Computed values

Crystal; Space group; Case; Method; Result
MoHfAs4; Cm, monoclinic; (010) surface, 10.1 Å thick film; MACE-MPA-0 (machine-learned potential); γ_surf 1.3 J m⁻²
Bi2Sb2Se3Te3; -; sheet; DFT (PBE); "lattice parameter a 4.245 Å; unit-cell parameter b 7.324 Å; height difference Δz between the highest and lowest atoms 7.666 Å"
NaHS; P2_1/m, monoclinic; (010) surface, 9.0 Å thick film; r2SCAN+D4; VBM depth below vacuum 5.7 eV
Hg2MgLi4Ge; R3m, rhombohedral; Hg-site Al (8-fold site), 1 out of 8; DFT (PBEsol); near-Fermi-level density of states (DOS, window half-width ≈ 0.4 eV) 0.239 states/eV per atom
AlInSc2O6; Cm, monoclinic; -; DFT (PBEsol); hole effective mass (harmonic mean over directions) 2.931 m_0
2H-CdI2; -; nanosheet, 2-layer slab; PBEsol+D3(BJ); hole effective mass (harmonic mean over directions) 0.519 m_0
InScYN3; P3m1, trigonal; neutral Y on the In site, cell size N_atoms = 24; DFT (PBEsol); "avg. 1NN radial relaxation around the defect (+ outward, − inward) 0.017 Å; largest host-atom relaxation distance 0.040 Å"
SiGeO4; P2_1/c, monoclinic; -; DFT (PBE); volume 9 A^3/atom